Calculated properties

| Compound | Symmetry | Case | Functional | Remark | Result |
|---|---|---|---|---|---|
| FeZr5Sb3 | P63/mcm, hexagonal | - | BEEF-vdW | - | electronic density of states near the Fermi level (within about 0.4 eV) 0.702 states/eV per atom; spin polarization near EF -2.64 %; highest spin moment of any atom 1.407 μB |
| Mo2C | P-31m, trigonal | P dopant on a C site (site 2 of 2), 1 in every 9 substituted | r²SCAN+SOC | - | electronic density of states near the Fermi level (within about 0.4 eV) 0.645 states/eV per atom |
| FeSi | Pm-3m, cubic | vanadium dopant on a Si site, 1 in every 16 substituted | hybrid DFT (HSE06) | doubtful: the average over energy may be far from the value at the Fermi level itself, and can even change the other way | electronic density of states near the Fermi level (within about 0.4 eV) 0.583 states/eV per atom |
| La4PoTe3 | Pm-3m | neutral Po vacancy, 32-atom cell | DFT (PBEsol) | - | electronic density of states near the Fermi level (within about 0.4 eV) 0.749 states/eV per atom |
| Sn2AuAg | Pnnm, orthorhombic | - | WC | - | electronic density of states near the Fermi level (within about 0.4 eV) 0.351 states/eV per atom |
| V4CrMn | P4/mmm | neutral Mn-on-V antisite (next to 1 Cr, 4 Mn and 9 V), 24-atom cell | HISS | - | electronic density of states near the Fermi level (within about 0.4 eV) 0.571 states/eV per atom |
| CsCl-type AlRh | - | Ti dopant on an Al site, 1 in every 16 substituted | DFT (PBEsol) | - | electronic density of states near the Fermi level (within about 0.4 eV) 0.391 states/eV per atom |
| AlTa3B8 | P6/mmm, hexagonal | neutral O in an interstitial position, 48-atom simulation cell | DFT (PBEsol) | - | electronic density of states near the Fermi level (within about 0.4 eV) 0.228 states/eV per atom |
| Nb4GeSe8 | P-1 | neutral Nb vacancy (site 1 of 2), 26-atom cell | DFT (r2SCAN) | - | electronic density of states near the Fermi level (within about 0.4 eV) 0.350 states/eV per atom |
| AlTi3C | R-3m, rhombohedral | Sn dopant on an Al site, 1 in every 7 substituted | BEEF-vdW | - | electronic density of states near the Fermi level (within about 0.4 eV) 0.757 states/eV per atom |
| CoZr4P | P4/mcc, tetragonal | - | LAK | - | electronic density of states near the Fermi level (within about 0.4 eV) 0.893 states/eV per atom |
| Ga2NAs | Pm | neutral As-on-N antisite (site 2 of 3), 24-atom cell | DFT (PBEsol) | - | electronic density of states near the Fermi level (within about 0.4 eV) 0.098 states/eV per atom |
| Ga5RhZr3 | P31m, trigonal | neutral Ga-on-Zr antisite, 27-atom simulation cell | DFT (r2SCAN) | - | electronic density of states near the Fermi level (within about 0.4 eV) 0.398 states/eV per atom |
| Bi3Mg4 | I-43d, cubic | Ag dopant on a Mg site, 12.5% Ag doping | BEEF-vdW | - | electronic density of states near the Fermi level (within about 0.4 eV) 0.513 states/eV per atom |
| AgCu3Al12 | Fmmm | Li substituting for Cu (next to 4 Ag and 8 Al), 1 in 6 | DFT-LDA | - | electronic density of states near the Fermi level (within about 0.4 eV) 0.293 states/eV per atom |
| AlZnY2 | Amm2, orthorhombic | - | DFT (r2SCAN) | - | electronic density of states near the Fermi level (within about 0.4 eV) 0.886 states/eV per atom |